orthorhombic Zn5MgTe6 (space group Pmm2)
functional: PET-OMAD-S+D3(BJ) (machine-learned potential)
shear modulus (Hill average): 20.40 GPa
Young's modulus (Hill average): 54.01 GPa
Poisson's ratio (Hill average): 0.324
longitudinal speed of sound in a polycrystal: 3.751 km/s
transverse speed of sound in a polycrystal: 1.915 km/s
elastic Debye temperature: 210.9 K